DFT results

We ran LAK on Mn4InAlB4 (Cmmm) (remark: doubtful: it includes the strain energy of another functional's geometry) and found that its E_f is -0.11 eV atom⁻¹.
When tetragonal MoO6W (P4cc, no. 103) ((001) in-plane biaxial strain of -0.8%) is calculated with GGA-PBEsol, the out-of-plane strain ε⊥ for the (001) orientation is 0.305 %.
Measurements on CdO3Sn (perovskite) find a band gap of 3.0 eV. When rhombohedral CdO3Sn (R32, no. 155) is calculated with PBEsol+D3, the computed bandgap is 0.48 eV.
In the lab, unstrained AlP (F-43m) shows a band gap of 2.43 eV. When zinc blende AlP (F-43m, no. 216) (biaxially strained by +1% in the (110) plane, cell otherwise fixed) is calculated with GW (G0W0@PBE), the computed bandgap is 2.31 eV.
We ran GGA-PBEsol on Na2PdAs2 (Cmcm) and found that its lowest Γ-point phonon frequency excluding acoustic modes (imaginary reported as negative) is 39.00 cm^-1.
We ran PBE+D3(BJ) on GeSi3C3Sn (P3m1) (+1.6% uniaxial strain along [11-20], other dimensions held) and found that its computed bandgap is 0.00 eV.
We ran GGA-PBEsol on hexagonal BeN2Si (P-6m2, no. 187) (remark: doubtful) and found that its E_f is -0.26 eV atom⁻¹.
We ran GGA-PBEsol on monoclinic Al5GaP6 (Cm, no. 8) and found that its shortest bond length from Al to its first coordination sphere is 2.366 Å and its longest Al–neighbour distance in the first coordination sphere is 2.370 Å.
When tetragonal AgSeTe2 (I4/mmm, no. 139) (uniaxial strain ∥ [001]: -4.5%) is calculated with SevenNet-l3i5 (machine-learned potential), the strain energy is 16.71 meV atom⁻¹ and the uniaxial stress (tension positive) is -4.552 GPa.
When tetragonal Ta2Zr (I4/mmm, no. 139) is calculated with GGA-PBE, the DOS near EF (about ±0.2 eV) is 1.275 states/eV per atom.
We ran GGA-PBEsol on trigonal As2GaIn2Sb (P3m1, no. 156) (lattice fixed to that of In2GaP2Sb) and found that its mean nearest-neighbour (NN) spacing is 2.525 Å and its average As-site bond length (4 nearest neighbors) is 2.527 Å.
When a two-dimensional crystal of GaInSSe (isotropic in-plane strain of +0.5%) is calculated with HSE06@PBE, the computed smallest valence-to-conduction band gap at the same k-point is 2.163 eV.
We ran GGA-PBE on rhombohedral C2PbSi (R3m, no. 160) ((0001) in-plane biaxial strain of -1%) and found that its V/N is 14.1 Å3/atom.
When V2InC (P63/mmc) (+3% biaxial strain in the (0001) plane, other dimensions held) is calculated with vdW-DF, the computed bandgap is 0.00 eV.
We ran GGA-PBEsol on orthorhombic Ca2NbO6Sc (Pmm2, no. 25) and found that its V/N is 13.1 Å3/atom.
We ran LDA on 2H-S2Sn and found that its V/N is 21.6 Å3/atom.
We ran GGA-PBE on trigonal Al2InSb3 (P3m1, no. 156) and found that its elastic stiffness coefficient c33 is 90.04 GPa, its elastic stiffness coefficient c44 is 22.71 GPa, its Poisson's ratio (Voigt–Reuss–Hill average) is 0.262, its calculated Vickers hardness (empirical relation) is 3.875 GPa, its polycrystalline longitudinal elastic wave velocity vl is 4.149 km/s and its transverse sound velocity vt of the polycrystalline aggregate is 2.355 km/s.
In experiments on FeO3Y (Pnma), the band gap is 2.58 eV. When hexagonal FeO3Y (P63/mmc, no. 194) (FM ordering) is calculated with HSEsol, the computed bandgap is 1.99 eV.
We ran MACE-MPA-0 (machine-learned potential) on tetragonal Au2Ti (I4/mmm, no. 139) ((001) in-plane biaxial strain of +1.6%) and found that its lowest Γ-point phonon frequency excluding acoustic modes (imaginary reported as negative) is 107.1 cm^-1.
When tetragonal HfN2Nb (P4/mmm, no. 123) is calculated with MACE-MPA-0 (machine-learned potential), the E_f is -1.39 eV atom⁻¹.
As measured, unstrained SeZn (F-43m) has an electronic permittivity of 5.7. We ran PBE+D3(BJ) on tetragonal SeZn (P4/nmm, no. 129) ((001) in-plane biaxial strain of -3%) and found that its lowest Γ-point phonon frequency excluding acoustic modes (imaginary reported as negative) is 84.49 cm^-1 and its relative permittivity εr (electronic contribution, averaged over directions) is 7.466.
When cubic Cs2F6FeTl (Fm-3m, no. 225) (under +3.38% shear between [110] and [001]) is calculated with LDA, the mean nearest-neighbour (NN) spacing is 2.228 Å, the shortest bond length from Fe to its first coordination sphere is 1.923 Å and the longest Fe–neighbour distance in the first coordination sphere is 1.923 Å.
When K2WAgBr6 (Fm-3m) (at 1 GPa) is calculated with GGA-PBEsol, the DOS near EF (about ±0.2 eV) is 1.131 states/eV per atom.
When monoclinic BaO6Sn3Sr2 (C2, no. 5) ((001) in-plane biaxial strain of -3.6%) is calculated with LDA, the strain energy is 15.96 meV atom⁻¹ and the mean in-plane normal stress in the tension-positive convention is -5.050 GPa.